Calculated properties

1. TaNbMoC2 [R3m]: DFT-r2SCAN ρ<sub>0λ</sub> within the basal plane 9.942 10⁻¹⁶ Ω m², ρλ product along [001] 7.463 10⁻¹⁶ Ω m², Poisson's ratio (Hill) 0.278, longitudinal wave velocity of the polycrystalline aggregate 6.761 km/s, S-wave velocity of the polycrystalline material 3.750 km/s, Debye temperature Θ<sub>D</sub> from the average sound velocity 537.5 K
2. hexagonal B<sub>2</sub>Nb: DFT-PBE ρ<sub>0λ</sub> within the basal plane 6.204 10⁻¹⁶ Ω m², ρλ product along [001] 6.047 10⁻¹⁶ Ω m²